orthorhombic Ba2Si5N8 in Pmn2_1, no. 31 was studied in r2SCAN, where its largest squared electromechanical coupling factor for thickness-shear vibration equals 0.3 %, its max. e31,f (clamped film) equals 0.24 C/m² and its largest energy harvesting figure of merit e_31,f²/ε equals 0.5 GPa.
Cu2BeGeS4 in I-42m was studied in r2SCAN, where its largest squared electromechanical coupling factor for thickness-shear vibration equals 0.1 %, its max. e31,f (clamped film) equals 0.07 C/m² and its largest energy harvesting figure of merit e_31,f²/ε equals 0.1 GPa.